- cubic plutonium dioxide (Fm-3m), F substituting for O (FO), substitution level 1/16: HSE06 (remark: doubtful) spin polarisation in the vicinity of the Fermi level 100 %
- FeCo7Ni2 (P3m1): AM05 DOS near E<sub>F</sub> (about ±0.4 eV) 1.059 states/eV per atom, spin polarisation in the vicinity of the Fermi level -43.76 %, max. atomic spin moment m<sub>s</sub> 2.244 μ_B
- Cu2CdSnTe4 (I-42m): revPBE0 (remark: doubtful) computed max. energy gap near E<sub>F</sub> 1.299 eV
- trigonal tantalum disilicide (P3<sub>2</sub>12), vanadium substituting for Si, substitution level 1/18: r2SCAN+SOC DOS near E<sub>F</sub> (about ±0.4 eV) 0.322 states/eV per atom
- monoclinic Ga<sub>3</sub>In<sub>3</sub>P<sub>4</sub>Sb<sub>2</sub> (Cm): r²SCAN ΔE<sub>f</sub> -0.30 eV atom⁻¹
- ordered InSe<sub>0.25</sub>S<sub>0.75</sub>, nanosheet: LDA (remark: doubtful: it includes the strain energy of another functional's geometry) ΔE<sub>f</sub> -0.52 eV atom⁻¹
- monoclinic HgZnMg<sub>3</sub>STe<sub>4</sub> (Cm): PBEsol (remark: doubtful: the gap is so narrow that the bands may be inverted) electron effective mass 0.11 mₑ
- HfTi4N5 (I4/mmm), (110) surface, 8.6 Å film: MACE-MPA-0 (machine-learned potential) specific surface energy 1.26 J/m^2
- orthorhombic Sn<sub>5</sub>Si (Cmc2<sub>1</sub>): PET-OMat-S (machine-learned potential) average volume per atom 36.7 Å³/atom
- Mg2Sn2GeO8 (C2/m): LDA harmonic mean of the directional hole effective masses 2.485 mₑ
- trigonal B<sub>3</sub>P<sub>2</sub>As (P3m1), neutral As vacancy (VAs), 24-atom cell, μ<sub>i</sub> = μ<sub>i</sub>(pure element): LAK (remark: doubtful: it includes the strain energy of another functional's geometry) defect formation energy 4.88 eV
- orthorhombic InRh<sub>4</sub>Ca<sub>2</sub>Sb<sub>3</sub> (C222), Pb substituting for Sb (PbSb) (4-fold site), substitution level 1/9: HSE06 substitution energy E<sub>sub</sub> 1.04 eV
- monoclinic Ta<sub>2</sub>Zr<sub>4</sub>Si<sub>5</sub> (C2/m): HSE06 average volume per atom 19.5 Å³/atom
- Ba2MgSeO6 (Fm-3m): PBEsol computed VBM–CBM gap 0.92 eV
- Nb2W4C3N3 (P3m1): SevenNet-l3i5 (machine-learned potential) incompressibility 334 GPa
- KNaZn3O4 (Cm), neutral O vacancy (next to 3 Zn), 27-atom cell: HSE06 computed max. energy gap near E<sub>F</sub> 2.955 eV, computed HOMO-LUMO energy gap ΔE<sub>HL</sub> 2.955 eV
- trigonal Ga<sub>3</sub>RhSc<sub>3</sub>Si<sub>2</sub> (P31m), Mg substituting for Sc (MgSc), substitution level 1/9: SOGGA (remark: doubtful: it includes the strain energy of another functional's geometry) substitution energy E<sub>sub</sub> 1.51 eV
- monoclinic Bi<sub>2</sub>MnMgS<sub>4</sub>Br<sub>2</sub>(010) surface (C2/m), slab thickness = 7.8 Å: HISS (remark: not the ground state) magnetic moment 0.50 μ_B/atom
- cubic AlAu<sub>2</sub>Zr(110) surface (Fm-3m), slab thickness = 4.6 Å: HSEsol DOS near E<sub>F</sub> (about ±0.2 eV) 0.547 states/eV per atom
- trigonal boron monoselenide (P-3m1), nanosheet, 3 layers thick: LDA cleavage energy E<sub>cl</sub> 0.12 J/m^2
- AgInTe2 (P3m1), (11-20) surface, 4.6 Å film: PBEsol electron affinity χ 3.71 eV
- tetragonal Hf<sub>2</sub>Ba<sub>3</sub>O<sub>7</sub> (I4/mmm), Sc substituting for Hf (ScHf), substitution level 1/4: r²SCAN max. atomic spin moment m<sub>s</sub> 0.166 μ_B
- orthorhombic CoPd<sub>2</sub>K<sub>2</sub>S<sub>4</sub>(110) surface (Fmmm), slab thickness = 10.5 Å: r²SCAN specific surface energy 0.73 J/m^2
- KNa2Au3AsP (R3m): SG4 average volume per atom 23.0 Å³/atom